cubic C [Fd-3m, cubic], Ba_C, neutral; HSE (remark: from a small supercell, whose images affect the defect strongly); dNN(Ba–C) 1.90 Å; radial force constant of the shortest Ba–C pair 22.7 eV/Å²; interatomic distance r between Ba and its 2nd–4th closest C atoms 2.05 Å; bond-stretching force constant between barium and each of its 2nd to 4th closest carbon atoms 18.8 eV/Å²